Calculated properties

crystal, space group, method, net magnetic moment [μB per atom]
Co₄CaO₈, "R3̄m, #166", GGA-PBE, 0.15